Calculated properties

Calculations on Ta2Co9Ni (P4/mmm) with EAM (force field) yield an elastic stiffness c44 of 108.2 GPa, a Hill-averaged Poisson ratio of 0.332, a longitudinal sound velocity vl (polycrystalline) of 5.241 km/s, a shear sound speed (polycrystalline) of 2.627 km/s and a θD^el of 383.6 K.

With PBEsol, we obtain for Co3PdGe4 (#12) a lowest zone-centre optic mode frequency (negative when imaginary) of 65.06 cm⁻¹.